SnGeS4, neutral germanium vacancy (V_Ge) in a sheet, 24-atom simulation cell
functional: LAK
valence band maximum below the vacuum level: 6.46 eV

MgHgSeTe in R3m, neutral interstitial fluorine atom (F_i), 28-atom supercell, referenced to the pure elements
functional: PBEsol+D3
remark: doubtful: it includes the strain energy of another functional's geometry
formation enthalpy: -3.71 eV

cobalt niobium oxide CoNb2O6 in C2/m
functional: DFT (PBEsol)
mean separation ⟨d⟩ between niobium and its 6 closest neighbors: 2.021 Å

WSeS in C2/m, 2D sheet, 1-layer-thick film
functional: PBE+D3(BJ)
valence band maximum below the vacuum level: 5.31 eV

HgGeSe2 in Pmn21, (100) surface plane, 7.8 Å thick layer
functional: hybrid DFT (HSE06)
calculated direct band gap: 1.011 eV

CoNiGeSi in Pmc21
functional: DFT (PBEsol)
density of states within about 0.2 eV of the Fermi energy: 0.356 states/eV per atom

gallium aluminum arsenide GaAl4As5 in Imm2, neutral arsenic vacancy (V_As) (next to 4 Al), 30-atom supercell, referenced to the pure elements
functional: PW91
remark: doubtful: it includes the strain energy of another functional's geometry
formation enthalpy: 3.82 eV

InGa2AsP2 in Cc
functional: PET-OMat-S (machine-learned potential)
average volume per atom: 23.5 Å³/atom

aluminum oxide Al2O3 in R3m, (11-20) surface plane, 9.0 Å thick layer
functional: AM05
E_vac − E_CBM: 3.37 eV
lab value: Al2O3 (phase not stated): electron affinity = 1 eV

SiGe2N4 in Fd-3m
functional: MACE-MPA-0 (machine-learned potential)
formation energy referenced to the Fd-3m phases of Ge3N4 and Si3N4: 64.89 meV per atom

C15 HfFe2 in Fd-3m, neutral interstitial oxygen atom (O_i), 24-atom simulation cell
functional: DFT (PBE)
maximum host-atom displacement: 0.296 Å

wurtzite CdTe, (11-20) surface plane, 9.4 Å thick layer
functional: DFT (PBEsol)
remark: doubtful: it includes the strain energy of another functional's geometry
surface energy per unit area: 0.24 J m-2

hexagonal Y2O3 in P-3m1, (0001) surface plane, 11.6 Å thick layer
functional: DFT (LDA)
E_vac − E_CBM: 2.56 eV
lab value: Y2O3 (Ia-3): electron affinity = 1.84 eV

2H-Au, (0001) surface plane, 7.3 Å thick layer
functional: DFT (LDA)
remark: doubtful: the k-mesh, or the interpolation on it, may be too coarse
work function φ: 5.61 eV
lab value: Au (phase not stated): work function = 5.1 eV (clean surface in vacuum)

beta-Ge3N4 in P63/m, (0001) surface plane, 7.8 Å thick layer
functional: WC
calculated bandgap: 0.68 eV

Cd3ZnSeSTe2 in Cm
functional: DFT (PBEsol)
density ρ: 5.598 g cm⁻³
average nearest-neighbor distance: 2.521 Å
unit-cell parameter a: 8.612 Å
b: 8.700 Å
c-axis lattice parameter: 6.088 Å
cell angle beta (conventional cell): 90.19 °

Ti4C3N in Pm-3m
functional: DFT (LDA)
density of states within about 0.4 eV of the Fermi energy: 0.221 states/eV per atom
Hill-averaged shear modulus G_H: 221.6 GPa
VRH-averaged elastic modulus E: 533.9 GPa
formation energy referenced to the Fm-3m phases of TiN and TiC: -34.00 meV per atom
Poisson's ratio (Voigt–Reuss–Hill average): 0.204
polycrystalline longitudinal sound velocity: 10.62 km s⁻¹

scandium gallium nitride ScGaN2 in P3m1, (11-20) surface plane, 5.0 Å thick layer
functional: HSE03
E_vac − E_CBM: 2.57 eV

Pt2GeSi in Pmn21, (100) surface, 9.1 Å film
functional: DFT (PBEsol)
work function φ: 4.94 eV

titanium vanadium silicide TiVSi4 in Amm2, (010) surface plane, 3.5 Å thick layer
functional: DFT (PBEsol)
density of states within about 0.2 eV of the Fermi energy: 1.218 states/eV per atom

AlGa3Te2SeS in P3m1
functional: r2SCAN+rVV10
remark: doubtful: it includes the strain energy of another functional's geometry
formation energy referenced to the P3m1 phases of Ga4Te2SeS and Al4Te2SeS: 15.84 meV per atom

chalcopyrite CuAlTe2, (110) surface plane, 10.8 Å thick layer
functional: RPBE
E_vac − E_CBM: 3.97 eV

wurtzite CdSe, (10-10) surface plane, 15.2 Å thick layer
functional: PET-OMat-S (machine-learned potential)
surface energy per unit area: 0.24 J m-2

molybdenum thallium telluride Mo3TlTe3 in P63/m, (0001) surface plane, 9.1 Å thick layer
functional: DFT (PBE)
calculated direct band gap: 0.166 eV

hafnium zirconium vanadium nitride HfZrVN3 in P3m1, substitutional titanium on the zirconium site (Ti_Zr), on 1 of 4 sublattice sites
functional: DFT (PBEsol)
remark: doubtful: the cells may differ in a second way, such as a distortion that only some of them made, so their differences needn't come from the stated change
ΔE_sub: -0.06 eV

tungsten molybdenum selenide WMoSe4, neutral molybdenum vacancy (V_Mo) in a sheet, 36-atom simulation cell
functional: DFT (PBE)
total spin magnetic moment of the cell: 0.000 μB
maximum site-projected spin moment: 0.000 μB

SnGeO4 in I41md, (110) surface plane, 4.7 Å thick layer
functional: DFT (PBE)
surface energy per unit area: 0.82 J m-2

Mg2ZnHgSeTe3 in Pm
functional: PET-OMAD-S (machine-learned potential)
ΔH_f: -0.56 eV per atom

strontium calcium fluoride Sr2CaF6 in P-3m1, (11-20) surface plane, 7.9 Å thick layer
functional: PET-MAD-S 1.6+D3(BJ) (machine-learned potential)
surface energy per unit area: 0.74 J m-2

gallium aluminum arsenide Ga2AlAs3 in Imm2, neutral antisite arsenic on the gallium sublattice (As_Ga), 30-atom supercell, referenced to the pure elements
functional: PET-OMAD-S (machine-learned potential)
formation enthalpy: 1.88 eV

thortveitite-type In2Ge2O7 in C2/m, (110) surface, 16.0 Å film
functional: SevenNet-l3i5 (machine-learned potential)
surface energy per unit area: 0.76 J m-2

cobalt boride CoB in Pnma, (100) surface plane, 5.1 Å thick layer
functional: DFT (PBE)
work function φ: 4.35 eV